r²SCAN predicts that AlCrGa$_{2}$Se$_{6}$ (space group #15) has a ΔE$_{hull}$ of 79 meV/atom, an atomization energy per atom of 3.54 eV per atom and a ρ of 5.16 g/cm^3.
r²SCAN gives AlCu$_{4}$Y (space group #65) an optical absorption per unit volume of a small spherical particle in water between 400 and 700 nm of 31 μm²/μm³ and an optical absorption per unit volume of a small spherical particle in water between 700 and 1350 nm of 3.2 μm²/μm³.